Calculated properties

Formula  System  Method  Remark  Result
gaseous IrH(CO)  name: carbonylhydridoiridium  binary-encounter-Bethe (BEB) theory on G0W0 levels//ωB97X-D3(BJ)  not checked against measurements  total ionization cross section at an incident electron energy of 8 eV 0.00507 Å²; total ionization cross section at an incident electron energy of 10 eV 0.615 Å²; total ionization cross section at an incident electron energy of 12 eV 1.61 Å²; total ionization cross section at an incident electron energy of 15 eV 3.07 Å²; total ionization cross section at an incident electron energy of 20 eV 5.44 Å²; total ionization cross section at an incident electron energy of 30 eV 8.54 Å²
gaseous Pt(PMe3)  name: (trimethylphosphine)platinum  binary-encounter-Bethe (BEB) theory on G0W0 levels//ωB97X-D3(BJ)  not checked against measurements  total ionization cross section at an incident electron energy of 8 eV 0.527 Å²; total ionization cross section at an incident electron energy of 10 eV 2.37 Å²; total ionization cross section at an incident electron energy of 12 eV 4.12 Å²; total ionization cross section at an incident electron energy of 15 eV 7.06 Å²; total ionization cross section at an incident electron energy of 20 eV 12.2 Å²; total ionization cross section at an incident electron energy of 30 eV 18.8 Å²
gaseous Rh(iPr-amd)(CO)2  name: dicarbonyl(N,N'-diisopropylacetamidinato)rhodium  binary-encounter-Bethe (BEB) theory on G0W0 levels//ωB97X-D3(BJ)  not checked against measurements  total ionization cross section at an incident electron energy of 8 eV 0.101 Å²; total ionization cross section at an incident electron energy of 10 eV 0.995 Å²; total ionization cross section at an incident electron energy of 12 eV 2.52 Å²; total ionization cross section at an incident electron energy of 15 eV 6.12 Å²; total ionization cross section at an incident electron energy of 20 eV 14.5 Å²; total ionization cross section at an incident electron energy of 30 eV 26.9 Å²
gaseous MoCp(OMe)2  name: (cyclopentadienyl)dimethoxomolybdenum  binary-encounter-Bethe (BEB) theory on G0W0 levels//ωB97X-D3(BJ)  not checked against measurements  total ionization cross section at an incident electron energy of 8 eV 0.760 Å²; total ionization cross section at an incident electron energy of 10 eV 1.70 Å²; total ionization cross section at an incident electron energy of 12 eV 3.41 Å²; total ionization cross section at an incident electron energy of 15 eV 6.34 Å²; total ionization cross section at an incident electron energy of 20 eV 12.3 Å²; total ionization cross section at an incident electron energy of 30 eV 20.7 Å²
gaseous Ni(CO)  name: carbonylnickel  binary-encounter-Bethe (BEB) theory on G0W0 levels//ωB97X-D3(BJ)  not checked against measurements  total ionization cross section at an incident electron energy of 8 eV 0.0960 Å²; total ionization cross section at an incident electron energy of 10 eV 0.669 Å²; total ionization cross section at an incident electron energy of 12 eV 1.23 Å²; total ionization cross section at an incident electron energy of 15 eV 1.94 Å²; total ionization cross section at an incident electron energy of 20 eV 3.35 Å²; total ionization cross section at an incident electron energy of 30 eV 5.42 Å²
gaseous FeCp  name: (cyclopentadienyl)iron  binary-encounter-Bethe (BEB) theory on G0W0 levels//ωB97X-D3(BJ)  not checked against measurements; a ground state's spin is unsure  total ionization cross section at an incident electron energy of 8 eV 0.279 Å²; total ionization cross section at an incident electron energy of 10 eV 1.11 Å²; total ionization cross section at an incident electron energy of 12 eV 2.13 Å²; total ionization cross section at an incident electron energy of 15 eV 3.82 Å²; total ionization cross section at an incident electron energy of 20 eV 6.87 Å²; total ionization cross section at an incident electron energy of 30 eV 11.3 Å²
gaseous W(CO)3(PH3)  name: tricarbonyl(phosphine)tungsten  binary-encounter-Bethe (BEB) theory on G0W0 levels//ωB97X-D3(BJ)  not checked against measurements  total ionization cross section at an incident electron energy of 8 eV 0.275 Å²; total ionization cross section at an incident electron energy of 10 eV 1.57 Å²; total ionization cross section at an incident electron energy of 12 eV 2.77 Å²; total ionization cross section at an incident electron energy of 15 eV 4.73 Å²; total ionization cross section at an incident electron energy of 20 eV 9.29 Å²; total ionization cross section at an incident electron energy of 30 eV 15.5 Å²
gaseous Zr(NMe2)2(OH)  name: bis(dimethylamido)(hydroxo)zirconium  binary-encounter-Bethe (BEB) theory on G0W0 levels//ωB97X-D3(BJ)  not checked against measurements  total ionization cross section at an incident electron energy of 8 eV 0.685 Å²; total ionization cross section at an incident electron energy of 10 eV 1.77 Å²; total ionization cross section at an incident electron energy of 12 eV 3.08 Å²; total ionization cross section at an incident electron energy of 15 eV 5.70 Å²; total ionization cross section at an incident electron energy of 20 eV 11.1 Å²; total ionization cross section at an incident electron energy of 30 eV 18.5 Å²
gaseous Ti(NEtMe)2  name: bis(ethylmethylamido)titanium  binary-encounter-Bethe (BEB) theory on G0W0 levels//ωB97X-D3(BJ)  not checked against measurements  total ionization cross section at an incident electron energy of 8 eV 0.498 Å²; total ionization cross section at an incident electron energy of 10 eV 1.68 Å²; total ionization cross section at an incident electron energy of 12 eV 3.04 Å²; total ionization cross section at an incident electron energy of 15 eV 5.99 Å²; total ionization cross section at an incident electron energy of 20 eV 12.2 Å²; total ionization cross section at an incident electron energy of 30 eV 20.8 Å²
gaseous Co(CO)(NO)(CNMe)  name: carbonyl(methyl isocyanide)(nitrosyl)cobalt  binary-encounter-Bethe (BEB) theory on G0W0 levels//ωB97X-D3(BJ)  not checked against measurements; spin-contaminated  total ionization cross section at an incident electron energy of 8 eV 0.125 Å²; total ionization cross section at an incident electron energy of 10 eV 0.779 Å²; total ionization cross section at an incident electron energy of 12 eV 1.48 Å²; total ionization cross section at an incident electron energy of 15 eV 2.64 Å²; total ionization cross section at an incident electron energy of 20 eV 5.69 Å²; total ionization cross section at an incident electron energy of 30 eV 10.8 Å²
gaseous Mo(EtCp)  name: (ethylcyclopentadienyl)molybdenum  binary-encounter-Bethe (BEB) theory on G0W0 levels//ωB97X-D3(BJ)  not checked against measurements  total ionization cross section at an incident electron energy of 8 eV 0.790 Å²; total ionization cross section at an incident electron energy of 10 eV 2.42 Å²; total ionization cross section at an incident electron energy of 12 eV 4.16 Å²; total ionization cross section at an incident electron energy of 15 eV 7.44 Å²; total ionization cross section at an incident electron energy of 20 eV 12.9 Å²; total ionization cross section at an incident electron energy of 30 eV 20.2 Å²
gaseous LuF  name: lutetium monofluoride  binary-encounter-Bethe (BEB) theory on G0W0 levels//ωB97X-D3(BJ)  not checked against measurements  total ionization cross section at an incident electron energy of 8 eV 0.382 Å²; total ionization cross section at an incident electron energy of 10 eV 1.18 Å²; total ionization cross section at an incident electron energy of 12 eV 1.83 Å²; total ionization cross section at an incident electron energy of 15 eV 2.61 Å²; total ionization cross section at an incident electron energy of 20 eV 3.77 Å²; total ionization cross section at an incident electron energy of 30 eV 5.11 Å²
gaseous B(OH2)  name: aquaboron  binary-encounter-Bethe (BEB) theory on G0W0 levels//ωB97X-D3(BJ)  not checked against measurements  total ionization cross section at an incident electron energy of 8 eV 0.361 Å²; total ionization cross section at an incident electron energy of 10 eV 0.872 Å²; total ionization cross section at an incident electron energy of 12 eV 1.47 Å²; total ionization cross section at an incident electron energy of 15 eV 2.23 Å²; total ionization cross section at an incident electron energy of 20 eV 3.22 Å²; total ionization cross section at an incident electron energy of 30 eV 4.55 Å²
gaseous SnMe2(OH)  name: hydroxodimethyltin  binary-encounter-Bethe (BEB) theory on G0W0 levels//ωB97X-D3(BJ)  not checked against measurements  total ionization cross section at an incident electron energy of 8 eV 0.0217 Å²; total ionization cross section at an incident electron energy of 10 eV 0.315 Å²; total ionization cross section at an incident electron energy of 12 eV 0.910 Å²; total ionization cross section at an incident electron energy of 15 eV 2.27 Å²; total ionization cross section at an incident electron energy of 20 eV 5.29 Å²; total ionization cross section at an incident electron energy of 30 eV 9.31 Å²
gaseous AlMeEt  name: ethyl(methyl)aluminium  binary-encounter-Bethe (BEB) theory on G0W0 levels//ωB97X-D3(BJ)  not checked against measurements  total ionization cross section at an incident electron energy of 8 eV 0.168 Å²; total ionization cross section at an incident electron energy of 10 eV 0.640 Å²; total ionization cross section at an incident electron energy of 12 eV 1.31 Å²; total ionization cross section at an incident electron energy of 15 eV 2.92 Å²; total ionization cross section at an incident electron energy of 20 eV 6.14 Å²; total ionization cross section at an incident electron energy of 30 eV 10.3 Å²
gaseous CoCp(C2Me2)(CO)  name: (2-butyne)(carbonyl)(cyclopentadienyl)cobalt  binary-encounter-Bethe (BEB) theory on G0W0 levels//ωB97X-D3(BJ)  not checked against measurements  total ionization cross section at an incident electron energy of 8 eV 0.222 Å²; total ionization cross section at an incident electron energy of 10 eV 1.12 Å²; total ionization cross section at an incident electron energy of 12 eV 2.47 Å²; total ionization cross section at an incident electron energy of 15 eV 4.89 Å²; total ionization cross section at an incident electron energy of 20 eV 10.8 Å²; total ionization cross section at an incident electron energy of 30 eV 19.8 Å²
gaseous Rh(allyl)  name: (allyl)rhodium  binary-encounter-Bethe (BEB) theory on G0W0 levels//ωB97X-D3(BJ)  not checked against measurements  total ionization cross section at an incident electron energy of 8 eV 0.404 Å²; total ionization cross section at an incident electron energy of 10 eV 1.70 Å²; total ionization cross section at an incident electron energy of 12 eV 3.22 Å²; total ionization cross section at an incident electron energy of 15 eV 5.53 Å²; total ionization cross section at an incident electron energy of 20 eV 9.09 Å²; total ionization cross section at an incident electron energy of 30 eV 13.7 Å²
gaseous Hf(NMe2)(OH)  name: (dimethylamido)(hydroxo)hafnium  binary-encounter-Bethe (BEB) theory on G0W0 levels//ωB97X-D3(BJ)  not checked against measurements  total ionization cross section at an incident electron energy of 8 eV 1.02 Å²; total ionization cross section at an incident electron energy of 10 eV 2.25 Å²; total ionization cross section at an incident electron energy of 12 eV 3.40 Å²; total ionization cross section at an incident electron energy of 15 eV 5.35 Å²; total ionization cross section at an incident electron energy of 20 eV 8.72 Å²; total ionization cross section at an incident electron energy of 30 eV 13.1 Å²
gaseous InMe(SiMe3)  name: methyl(trimethylsilyl)indium  binary-encounter-Bethe (BEB) theory on G0W0 levels//ωB97X-D3(BJ)  not checked against measurements  total ionization cross section at an incident electron energy of 8 eV 0.425 Å²; total ionization cross section at an incident electron energy of 10 eV 1.25 Å²; total ionization cross section at an incident electron energy of 12 eV 2.33 Å²; total ionization cross section at an incident electron energy of 15 eV 4.83 Å²; total ionization cross section at an incident electron energy of 20 eV 9.92 Å²; total ionization cross section at an incident electron energy of 30 eV 16.6 Å²
gaseous MoCp(NO)  name: (cyclopentadienyl)(nitrosyl)molybdenum  binary-encounter-Bethe (BEB) theory on G0W0 levels//ωB97X-D3(BJ)  not checked against measurements; a ground state's spin is unsure; spin-contaminated  total ionization cross section at an incident electron energy of 8 eV 0.284 Å²; total ionization cross section at an incident electron energy of 10 eV 1.48 Å²; total ionization cross section at an incident electron energy of 12 eV 3.05 Å²; total ionization cross section at an incident electron energy of 15 eV 5.47 Å²; total ionization cross section at an incident electron energy of 20 eV 9.95 Å²; total ionization cross section at an incident electron energy of 30 eV 16.2 Å²
gaseous HfF(NH2)  name: amidofluorohafnium  binary-encounter-Bethe (BEB) theory on G0W0 levels//ωB97X-D3(BJ)  not checked against measurements; the spin-orbit correction may lower a closed shell slightly too much  total ionization cross section at an incident electron energy of 8 eV 0.470 Å²; total ionization cross section at an incident electron energy of 10 eV 1.35 Å²; total ionization cross section at an incident electron energy of 12 eV 2.20 Å²; total ionization cross section at an incident electron energy of 15 eV 3.35 Å²; total ionization cross section at an incident electron energy of 20 eV 5.24 Å²; total ionization cross section at an incident electron energy of 30 eV 7.51 Å²
gaseous OsH  name: osmium monohydride  binary-encounter-Bethe (BEB) theory on G0W0 levels//ωB97X-D3(BJ)  not checked against measurements  total ionization cross section at an incident electron energy of 8 eV 0.0798 Å²; total ionization cross section at an incident electron energy of 10 eV 0.632 Å²; total ionization cross section at an incident electron energy of 12 eV 1.57 Å²; total ionization cross section at an incident electron energy of 15 eV 3.05 Å²; total ionization cross section at an incident electron energy of 20 eV 4.92 Å²; total ionization cross section at an incident electron energy of 30 eV 6.92 Å²
gaseous Zr(MeCp)(OMe)  name: methoxo(methylcyclopentadienyl)zirconium  binary-encounter-Bethe (BEB) theory on G0W0 levels//ωB97X-D3(BJ)  not checked against measurements  total ionization cross section at an incident electron energy of 8 eV 1.14 Å²; total ionization cross section at an incident electron energy of 10 eV 2.48 Å²; total ionization cross section at an incident electron energy of 12 eV 4.18 Å²; total ionization cross section at an incident electron energy of 15 eV 7.10 Å²; total ionization cross section at an incident electron energy of 20 eV 12.6 Å²; total ionization cross section at an incident electron energy of 30 eV 20.0 Å²
gaseous W(C6H6)  name: (benzene)tungsten  binary-encounter-Bethe (BEB) theory on G0W0 levels//ωB97X-D3(BJ)  not checked against measurements; a ground state's spin is unsure  total ionization cross section at an incident electron energy of 8 eV 1.13 Å²; total ionization cross section at an incident electron energy of 10 eV 2.98 Å²; total ionization cross section at an incident electron energy of 12 eV 4.73 Å²; total ionization cross section at an incident electron energy of 15 eV 7.50 Å²; total ionization cross section at an incident electron energy of 20 eV 11.9 Å²; total ionization cross section at an incident electron energy of 30 eV 17.8 Å²
gaseous Fe(PF3)2  name: bis(trifluorophosphine)iron  binary-encounter-Bethe (BEB) theory on G0W0 levels//ωB97X-D3(BJ)  not checked against measurements  total ionization cross section at an incident electron energy of 8 eV 0.0679 Å²; total ionization cross section at an incident electron energy of 10 eV 0.515 Å²; total ionization cross section at an incident electron energy of 12 eV 1.05 Å²; total ionization cross section at an incident electron energy of 15 eV 1.93 Å²; total ionization cross section at an incident electron energy of 20 eV 4.26 Å²; total ionization cross section at an incident electron energy of 30 eV 9.10 Å²
gaseous ZnMe(NC4H8)  name: methyl(pyrrolidino)zinc  binary-encounter-Bethe (BEB) theory on G0W0 levels//ωB97X-D3(BJ)  not checked against measurements  total ionization cross section at an incident electron energy of 8 eV 0.0538 Å²; total ionization cross section at an incident electron energy of 10 eV 0.436 Å²; total ionization cross section at an incident electron energy of 12 eV 1.10 Å²; total ionization cross section at an incident electron energy of 15 eV 3.25 Å²; total ionization cross section at an incident electron energy of 20 eV 7.33 Å²; total ionization cross section at an incident electron energy of 30 eV 13.3 Å²
gaseous Hf(NEt2)2  name: bis(diethylamido)hafnium  binary-encounter-Bethe (BEB) theory on G0W0 levels//ωB97X-D3(BJ)  not checked against measurements  total ionization cross section at an incident electron energy of 8 eV 1.39 Å²; total ionization cross section at an incident electron energy of 10 eV 3.09 Å²; total ionization cross section at an incident electron energy of 12 eV 4.82 Å²; total ionization cross section at an incident electron energy of 15 eV 8.63 Å²; total ionization cross section at an incident electron energy of 20 eV 16.3 Å²; total ionization cross section at an incident electron energy of 30 eV 26.7 Å²
gaseous IrH(chd)  name: (1,3-cyclohexadiene)hydridoiridium  binary-encounter-Bethe (BEB) theory on Hartree-Fock orbitals with an ωB97M-V threshold  not checked against measurements  total ionization cross section at an incident electron energy of 8 eV 0.0598 Å²
gaseous ZrClI  name: chloroiodozirconium  binary-encounter-Bethe (BEB) theory on G0W0 levels//ωB97X-D3(BJ)  not checked against measurements  total ionization cross section at an incident electron energy of 8 eV 0.0711 Å²; total ionization cross section at an incident electron energy of 10 eV 0.606 Å²; total ionization cross section at an incident electron energy of 12 eV 2.02 Å²; total ionization cross section at an incident electron energy of 15 eV 4.89 Å²; total ionization cross section at an incident electron energy of 20 eV 8.50 Å²; total ionization cross section at an incident electron energy of 30 eV 12.4 Å²
gaseous NiMe  name: methylnickel  binary-encounter-Bethe (BEB) theory on G0W0 levels//ωB97X-D3(BJ)  not checked against measurements  total ionization cross section at an incident electron energy of 8 eV 0.0204 Å²; total ionization cross section at an incident electron energy of 10 eV 0.261 Å²; total ionization cross section at an incident electron energy of 12 eV 0.745 Å²; total ionization cross section at an incident electron energy of 15 eV 1.66 Å²; total ionization cross section at an incident electron energy of 20 eV 3.18 Å²; total ionization cross section at an incident electron energy of 30 eV 5.28 Å²
gaseous Rh(C2H4)  name: (ethylene)rhodium  binary-encounter-Bethe (BEB) theory on G0W0 levels//ωB97X-D3(BJ)  not checked against measurements  total ionization cross section at an incident electron energy of 8 eV 0.229 Å²; total ionization cross section at an incident electron energy of 10 eV 1.44 Å²; total ionization cross section at an incident electron energy of 12 eV 2.83 Å²; total ionization cross section at an incident electron energy of 15 eV 4.89 Å²; total ionization cross section at an incident electron energy of 20 eV 7.96 Å²; total ionization cross section at an incident electron energy of 30 eV 11.8 Å²
gaseous Nb(NtBu)F  name: (tert-butylimido)fluoroniobium  binary-encounter-Bethe (BEB) theory on G0W0 levels//ωB97X-D3(BJ)  not checked against measurements  total ionization cross section at an incident electron energy of 8 eV 0.188 Å²; total ionization cross section at an incident electron energy of 10 eV 0.836 Å²; total ionization cross section at an incident electron energy of 12 eV 1.80 Å²; total ionization cross section at an incident electron energy of 15 eV 4.01 Å²; total ionization cross section at an incident electron energy of 20 eV 8.61 Å²; total ionization cross section at an incident electron energy of 30 eV 14.8 Å²